Simulation summary

ullmannite-type PdSbSe, neutral selenium-site vacancy, supercell size: 24 atoms / r2SCAN meta-GGA / DOS near E_F (about ±0.4 eV) 0.394 states/eV per atom
Ga3InMg2O8 (space group R-3m) / HSE06@PBE / calculated E_g 4.29 eV
AlGa2Sb3 (space group P3m1), neutral aluminum-site vacancy, supercell size: 24 atoms, reference: pure elements / DFT (PBE) / formation energy 2.03 eV
InGaAl2O6 (space group Cm) / DFT (PBE) / E_form -2.31 eV atom⁻¹